Simulation summary

r2SCAN+rVV10 with HSE06 band edges predicts that Cu_Pb in galena (PbS) (Fm3̄m) (remark: this method missed its lab check) has a maximum stable charge state, q_max of 0.00 e and a minimum stable charge state of -1 e.